When polar orthorhombic (space group No. 29) ZrO2 co-substituted with Al (3.12% of cation sites) and Sc (3.12% of cation sites) plus compensating O-site vacancies (1.56% of O sites) (stress-free, one quasi-random Zr30AlScO63 cell, uniform polarization reversal with the polar and spacer layers swapping roles) is calculated with r2SCAN+rVV10 (remark: this method missed its lab check; real films switch at far lower fields), the theoretical intrinsic coercivity from the steepest slope of the polarization-reversal path, forward is 6.9 MV/cm and the intrinsic coercive field from max. dE/dP along the path, backward switching is 5.3 MV/cm. We ran r2SCAN + harmonic transition-state theory on a Ge DB backed by three Ge atoms near the Ge(001)/GeO2 interface (0.9 Å into the Ge from interface 1, total charge 0, reaction: Ge-H + H2O → Ge-OH + H2) (remark: one path at one site in one model; only H's modes are counted; no tunnelling; not checked against measurements) and found that its ratio of forward rate constants for H and D, kf(H)/kf(D), at 125 °C is 4.7 and its ratio of forward rate constants for H and D, kf(H)/kf(D), at 400 °C is 2.7. We ran r2SCAN+rVV10 on the reaction HfI4 → HfI3* + I* at a full inhibitor layer of (dimethylamino)trimethylsilane (bound by SiMe3(NMe2) → SiC5H14N* + ½ H2; 1.9 per nm²) on bare Ru(0001) (1.57 nm² cell) (remark: not checked against measurements; from a constrained structure, not a true saddle; the inhibitors move aside, over an unknown barrier; the top may be a constrained point on the way into the layer) and found that its apparent barrier (transition state vs. separated reactants) is -0.56 eV and its inhibitor-induced shift in transition-state energy (inhibited minus uninhibited surface, each at its best site) is 5.02 eV. When a single F adatom on Mo(110) is calculated with transition-state theory on r2SCAN+rVV10 (remark: this method missed its lab check on barriers), the hopping rate per path in the second easiest direction at 25 °C is 6.5e+07 s⁻¹, the hopping rate per path in the second easiest direction at 100 °C is 6.2e+08 s⁻¹, the hopping rate per path in the second easiest direction at 250 °C is 8.1e+09 s⁻¹ and the hopping rate per path in the second easiest direction at 400 °C is 3.4e+10 s⁻¹. When an In atom (with a share of the trapped electrons; neighbours O at 2.20, 2.22 and 2.22 Å; nearest metal In at 3.24 Å; 2.84 Å from the defect) at interstitial H (charge -1; as a hydroxyl; nearest metals Zn at 2.6 Å, In at 2.8 Å, In at 2.8 Å, Zn at 2.9 Å and Zn at 3.1 Å) in a-InGaZnO4 at a low density of 4.75 g/cm³ is calculated with r²SCAN (remark: not checked against measurements; a learned potential made the glass; it may ionize in a larger cell; metals trap two of the electrons, and in HSE06 such forms are almost never as stable as charge +1; without the cell's charged background, about 0.2 eV higher per unit of positive charge; with the core hole its sign may differ), the initial-state chemical shift of the In 1s binding energy from its mean in the defect-free film is -0.46 eV and the initial-state In 1s core-level binding energy shift relative to the same atom in the defect-free structure is 0.00 eV. We ran ωB97M-V//ωB97X-D3(BJ) on InF(NH2)2⁻(g) → In(NH2)2(g) + F⁻(g) (remark: not checked against measurements) and found that its ΔE_diss(0 K) is 2.55 eV. When the aqueous equilibrium [Ta(O2)(OH)3(H2O)2] + H2O2 ⇌ [Ta(O2)2(OH)(H2O)3] + H2O (ligand, in any protonation state: peroxide) is calculated with ωB97M-V/SMD//B3LYP-D4 with 12 explicit outer waters plus a DLPNO-CCSD(T) correction found without them (remark: not checked against measurements, and ωB97M-V/SMD's mean absolute error on binding constants is 1.8 log units), the log10(Keq) at T = 25 °C is 8.1. When interstitial Co diffusion in trigonal Ta2N (space group P-31m, no. 162) is calculated with optB86b-vdW on r2SCAN geometries (remark: not checked against measurements), the migration barrier within the (001) plane is 1.89 eV, the Em (3D) is 2.63 eV and the dissolution energy of Co at the rate-limiting saddle point (reference: bulk cobalt) is 5.22 eV. When an O atom (bonded to 1 Ga and 3 Zn at 1.83 to 2.25 Å) in amorphous In-Ga-Zn oxide (In:Ga:Zn = 1:3:6) (defect-free, quenched sample 1) is calculated with LAK on r2SCAN geometries (remark: such values missed their lab check; a learned potential made the glass), the ¹⁷O quadrupole coupling constant (C_Q) is 2.43 MHz. When a Si vacancy (V(Si)) in orthorhombic HfSi2 (space group Cmcm, no. 63) is calculated with r²SCAN (remark: not checked against measurements), the activation volume for migration along the a axis is 2.0 Å3, the Vineyard attempt frequency along a is 43 THz and the magnitude of the unstable-mode frequency at the saddle point along the a direction is 4.1 THz. We ran r2SCAN with HSE06 band edges on an Al atom occupying an In lattice site (Al(In)) in bixbyite In2O3 (on the 8a site with 6 O neighbours at a mean 2.18 Å) and found that its q_max (stable charge states) is 2 e and its lowest charge state that is stable is 0.00 e. When wurtzite AlN with Ca on 16.7% of the cation sites and Si on 16.7% of the cation sites (stress-free, one quasi-random Al32Ca8Si8N48 cell, single domain) is calculated with HSE (remark: not checked against measurements), the piezoelectric coefficient e31 is -0.63 C m⁻², the piezoelectric coefficient e15 is -0.36 C m⁻² and the effective piezoelectric stress coefficient e31,f of a clamped film is -0.90 C m⁻².